Calculated properties

monoclinic Zr₅Al₂C₃ in C2/m, monoclinic, substitutional hafnium on the zirconium site (site 3 of 3), substituted fraction x = 1/15; PBEsol; density of electronic states g(E) within roughly 0.4 eV on either side of the Fermi level: 0.346 states/eV per atom
tetragonal Ta₂VC₃ in I4/mmm, tetragonal, substitutional scandium on the tantalum site, dopant: Sc, 10%; PBEsol; density of electronic states g(E) within roughly 0.4 eV on either side of the Fermi level: 0.403 states/eV per atom
TaNb3 in Fm-3m; PBE; density of electronic states g(E) within roughly 0.4 eV on either side of the Fermi level: 1.384 states/eV per atom; maximum zone-centre phonon frequency ω_max of the modelled cell: 202.9 cm-1; enthalpy of mixing ΔH_mix with respect to pure Im3̄m niobium and Im3̄m tantalum: -1.815 meV per atom
hexagonal ZrRe₂ in P6₃/mmc, hexagonal, neutral interstitial nitrogen, 36-atom supercell; LDA (remark: doubtful: the average over energy may be far from the value at the Fermi level itself, and can even change the other way); density of electronic states g(E) within roughly 0.4 eV on either side of the Fermi level: 0.888 states/eV per atom
orthorhombic WMoN₂ in Pmm2, orthorhombic; LAK; density of electronic states g(E) within roughly 0.4 eV on either side of the Fermi level: 0.512 states/eV per atom
orthorhombic MgW in Cmmm, orthorhombic, substitutional cadmium on the magnesium site, biaxial ε∥ = -1% on (010), doping level 1/18; PBE; density of electronic states g(E) within roughly 0.4 eV on either side of the Fermi level: 0.548 states/eV per atom
monoclinic Sn₂Si₃C₄Ge in Cm, monoclinic, neutral germanium-on-tin antisite defect (next to 3 C and 1 Ge), 30-atom supercell; PBE; density of electronic states g(E) within roughly 0.4 eV on either side of the Fermi level: 0.141 states/eV per atom
trigonal TaVN₂ in P3m1, trigonal; PBEsol; density of electronic states g(E) within roughly 0.4 eV on either side of the Fermi level: 0.500 states/eV per atom